Calculated properties

Gd₂(CN₂)NBr (space group No. 65); r2SCAN (remark: the magnetic order is undecided); net spin moment: 0.00 Bohr magnetons per atom
La8Ge5Te (space group I-4); PBEsol; net spin moment: 0.00 Bohr magnetons per atom
Ba₂Ir₃O₈ (space group No. 12); r2SCAN; net spin moment: 0.00 Bohr magnetons per atom
perovskite PbRuO3 (space group Pnma); r2SCAN; net spin moment: 0.40 Bohr magnetons per atom
LiCu₂AsS₄ (space group No. 121); HSE06; net spin moment: 0.00 Bohr magnetons per atom
Cu₁₆Zn₆Si₇ (space group No. 225); r2SCAN; net spin moment: 0.00 Bohr magnetons per atom
CaTh₂Bi₃ (space group No. 71); r2SCAN+rVV10; net spin moment: 0.00 Bohr magnetons per atom
Bi₂Te (space group No. 164); HSE06+D3; net spin moment: 0.00 Bohr magnetons per atom
Mg₂ZnSeS₂ (space group No. 36); r2SCAN+rVV10; net spin moment: 0.00 Bohr magnetons per atom
Ca₂Pd₃Sb₄ (space group No. 139); r2SCAN; net spin moment: 0.00 Bohr magnetons per atom
In₂TeSe₄ (space group No. 12); r2SCAN+rVV10; net spin moment: 0.00 Bohr magnetons per atom
Mg₃₀ZnSnO₃₂ (space group No. 123); r2SCAN+U; net spin moment: 0.00 Bohr magnetons per atom
ullmannite-type PdSbS; r2SCAN+rVV10; net spin moment: 0.00 Bohr magnetons per atom
Fe₂B₇ (space group No. 55); r2SCAN (remark: the magnetic order is undecided); net spin moment: 0.00 Bohr magnetons per atom
KBi2 (space group Fd-3m); r2SCAN; net spin moment: 0.00 Bohr magnetons per atom
SrPd₃P₂ (space group No. 12); r2SCAN; net spin moment: 0.00 Bohr magnetons per atom
Ag₅Ga (space group No. 12); r2SCAN; net spin moment: 0.00 Bohr magnetons per atom
terbium diboride (space group No. 191); r2SCAN (remark: 4f moments left out); net spin moment: 0.00 Bohr magnetons per atom
NaInTe₂ (space group No. 140); r2SCAN; net spin moment: 0.00 Bohr magnetons per atom
Ba₂In₂Bi₃ (space group No. 12); r2SCAN; net spin moment: 0.00 Bohr magnetons per atom
L21 Ni₂MnGe; r2SCAN; net spin moment: 1.08 Bohr magnetons per atom
lithium hexafluorophosphate (space group No. 148); r2SCAN+rVV10; net spin moment: 0.00 Bohr magnetons per atom
Sb₂Se₂S (space group No. 166); r2SCAN; net spin moment: 0.00 Bohr magnetons per atom
NaPt2Se3 (space group P63mc); r2SCAN+rVV10; net spin moment: 0.00 Bohr magnetons per atom